DFT results

Formula	Symmetry	Theory	Result
GaZnCa$_{6}$	I4/mmm	r2SCAN	unscreened Drude plasma energy 3.36 eV; minimum principal-axis bare plasma energy ħω_p,min 2.81 eV; lowest-energy plasmon 10.11 eV; plasmonic quality factor −ε$_{1}$/ε$_{2}$ at 633 nm 1.7; solar energy absorption of an opaque layer 29 %; luminous transmittance T$_{lum}$ for a 10 nm thin film 59 %
Cr$_{5}$Te$_{6}$Se$_{2}$	C2/m	r2SCAN	intraband plasma frequency 2.15 eV; √⟨v_F²⟩ 3.80 ×10⁵ m/s; ρλ 43.3 ×10⁻¹⁶ Ω m²; lowest plasma frequency ω$_{p}$ 2.02 eV; maximum plasma frequency 2.35 eV; figure of merit ρλ along the optimal transport axis 35.5 ×10⁻¹⁶ Ω m²
Co$_{4}$MnTi$_{3}$	R$\bar{3}$m	r2SCAN	slope of ln(magnetic moment) vs. ln(volume) 1.23; bulk modulus (K) 164 GPa
AlIn$_{2}$Ag	R3m	r2SCAN	volume-normalised absorption cross-section of a small spherical particle in water over 400–700 nm 4.9 μm²/μm³; volume-normalised absorption cross-section of a small spherical particle in water over 700–1350 nm 1.7 μm²/μm³